DFT results

Calculations on the reaction Si-H + H2O → Si-OH + H2 of one molecule with one Si-H bond in hydrogenated a-SiC containing 42 atom % H (Si<sub>40</sub>C<sub>44</sub>H<sub>60</sub> supercell) (at one 1.49 Å bond picked for a low transition state, with the attacked Si bonded to H at 1.49, C at 1.85, C at 1.93 and C at 1.97 Å, and the leaving H to 1 Si, at the transition state) with r2SCAN+rVV10 (remark: the glass is a bond-switching model) yield a magnitude of the imaginary frequency with all other glass atoms fixed of 1100 cm⁻¹, a r(Si_attacked–H_leaving) of 1.76 Å, a d(Si–O) between the attacked atom and the O from the molecule of 1.94 Å, a distance d(O–H) between the molecule's O and the H being transferred of 1.20 Å and a d(H_leaving–H_transferred) of 1.03 Å.
With r2SCAN+rVV10, we obtain for the reaction P=O + NH3 → P(NH2)-OH of one molecule with one P=O bond in P-doped amorphous SiO2 (PSG) with eight Si atoms for every P atom (simulation cell Si<sub>32</sub>P<sub>4</sub>O<sub>74</sub>) (at one 1.46 Å bond picked as typical, with the attacked P bonded to O at 1.46, O at 1.55, O at 1.57 and O at 1.57 Å, and the double bond's O to 1 P, at the transition state) (remark: the glass is a bond-switching model) a magnitude of the imaginary frequency with all other glass atoms fixed of 1126 cm⁻¹, a distance from the attacked P to the double bond's O of 1.56 Å, a d(P–N) between the attacked atom and the N from the molecule of 1.91 Å, a distance d(N–H) between the molecule's N and the H being transferred of 1.38 Å and a distance from the double bond's O to the transferred H of 1.15 Å.
Calculations on the reaction Si-O + H2 → Si-H + H-O of one molecule with one Si-O bond in SiOCN (amorphous, 11 at% H, model formula Si<sub>40</sub>O<sub>40</sub>N<sub>18</sub>C<sub>10</sub>H<sub>14</sub>) (at one 1.63 Å bond picked as typical, with the attacked Si bonded to 2 O, 1 N and 1 C, and the leaving O to 2 Si at an angle of 126° to the bond, at the transition state) with r2SCAN+rVV10 (remark: the glass is a bond-switching model; the attacked bond doesn't fully break) yield a magnitude of the imaginary frequency with all other glass atoms fixed of 1123 cm⁻¹, a r(Si_attacked–O_leaving) of 1.83 Å, a d(Si–H) between the attacked atom and the attacking atom from the molecule of 1.67 Å, a H···H distance (attacking atom of the molecule to transferred atom) of 1.12 Å and an interatomic distance between the departing O and the migrating H of 1.15 Å.
Calculations on the reaction Si-CH3 + H2 → Si-H + CH4 of one molecule with one Si-CH3 bond in organosilicate glass (SiCOH) with two methyl groups to three Si (modelled as Si27C18O45H54) (at one 1.84 Å bond picked as typical, with the attacked Si bonded to 3 O and 1 C, and the leaving C to 3 H and 1 Si at angles of 110°, 110° and 111° to the bond, at the transition state) with r2SCAN+rVV10 (remark: the glass is a bond-switching model; other bonds change too) yield a magnitude of the imaginary frequency with all other glass atoms fixed of 1275 cm⁻¹, a r(Si_attacked–C_leaving) of 2.17 Å, a d(Si–H) between the attacked atom and the attacking atom from the molecule of 1.68 Å, a H···H distance (attacking atom of the molecule to transferred atom) of 1.13 Å and an interatomic distance between the departing C and the migrating H of 1.35 Å.
Calculations on the reaction Si-CH3 + CH3OH → Si-OCH3 + CH4 of one molecule with one Si-CH3 bond in amorphous Si<sub>36</sub>N<sub>22</sub>C<sub>28</sub>H<sub>54</sub> (SiCN:H, [H] = 39 at.%) (TS for breaking one 1.86 Å Si-C bond singled out for low TS energy, attacked Si center bearing 2 N and 2 C, outgoing C attached to 3 H and 1 Si with its other bonds 110°, 111° and 112° from the one that breaks) with r2SCAN+rVV10 (remark: the glass is a bond-switching model) yield a magnitude of the imaginary frequency with all other glass atoms fixed of 896 cm⁻¹, a r(Si_attacked–C_leaving) of 2.18 Å, a d(Si–O) between the attacked atom and the O from the molecule of 1.85 Å, a distance d(O–H) between the molecule's O and the H being transferred of 1.11 Å and an interatomic distance between the departing C and the migrating H of 1.51 Å.
Calculations on the reaction Si-C + H2O → Si-OH + H-C of one molecule with one Si-C bond in CH<sub>2</sub>-bridged OSG (SiCOH) with CH<sub>2</sub> at 25% of the bridging sites (modeled as Si<sub>32</sub>C<sub>16</sub>O<sub>48</sub>H<sub>32</sub>) (TS for breaking one 1.84 Å Si-C bond singled out for low TS energy, attacked Si center bearing 2 O and 2 C, outgoing C attached to 2 H and 2 Si with its other bonds 105°, 113° and 122° from the one that breaks) with r2SCAN+rVV10 (remark: the glass is a bond-switching model) yield a magnitude of the imaginary frequency with all other glass atoms fixed of 1124 cm⁻¹, a r(Si_attacked–C_leaving) of 2.22 Å, a d(Si–O) between the attacked atom and the O from the molecule of 1.83 Å, a distance d(O–H) between the molecule's O and the H being transferred of 1.22 Å and an interatomic distance between the departing C and the migrating H of 1.37 Å.
Calculations on the reaction Si-O + CH3OH → Si-OCH3 + H-O of one molecule with one Si-O bond in SiO<sub>2</sub> in non-crystalline form (transition state of the reaction at one 1.63 Å bond chosen for a low-energy saddle point, where the Si under attack has 4 O neighbours and the leaving O has 2 Si, its other bond lying at 125° to this one) with r2SCAN+rVV10 (remark: a learned potential made the glass) yield a magnitude of the imaginary frequency with all other glass atoms fixed of 865 cm⁻¹, a r(Si_attacked–O_leaving) of 1.90 Å, a d(Si–O) between the attacked atom and the O from the molecule of 1.74 Å, a distance d(O–H) between the molecule's O and the H being transferred of 1.21 Å and an interatomic distance between the departing O and the migrating H of 1.20 Å.
With r2SCAN+rVV10, we obtain for the reaction Si-C + H2 → Si-H + H-C of one molecule with one Si-C bond in amorphous SiBCN with 8% H (modelled as Si28B24N54C8H10) (at one 1.9 Å bond picked as typical, with the attacked Si bonded to 2 N and 2 C, and the leaving C to 2 B and 2 Si at angles of 95°, 115° and 130° to the bond, at the transition state) (remark: the glass is a bond-switching model; other bonds change too) a magnitude of the imaginary frequency with all other glass atoms fixed of 1174 cm⁻¹, a r(Si_attacked–C_leaving) of 2.27 Å, a d(Si–H) between the attacked atom and the attacking atom from the molecule of 1.61 Å, a H···H distance (attacking atom of the molecule to transferred atom) of 0.96 Å and an interatomic distance between the departing C and the migrating H of 1.45 Å.
Calculations on the reaction Si-N + HF → Si-F + H-N of one molecule with one Si-N bond in Si-rich hydrogenated amorphous silicon nitride (a-SiN:H, 13 at.% H, Si<sub>52</sub>N<sub>56</sub>H<sub>16</sub> supercell) (at one 1.75 Å bond picked as typical, with the attacked Si bonded to 1 H and 3 N, and the leaving N to 3 Si at angles of 108° and 125° to the bond, at the transition state) with r2SCAN+rVV10 (remark: the glass is a bond-switching model; the attacked bond doesn't fully break) yield a magnitude of the imaginary frequency with all other glass atoms fixed of 251 cm⁻¹, a r(Si_attacked–N_leaving) of 1.85 Å, a d(Si–F) between the attacked atom and the F from the molecule of 2.16 Å, a distance d(F–H) between the molecule's F and the H being transferred of 1.38 Å and an interatomic distance between the departing N and the migrating H of 1.13 Å.